CaVO₂ (calcium vanadium oxide) (R3̄m)
functional: r2SCAN+U
magnetisation μ₀M with spins free to rotate: 0.00 T
stabilisation of the most favourable collinear or non-collinear magnetic structure with respect to FM: 136 meV per magnetic atom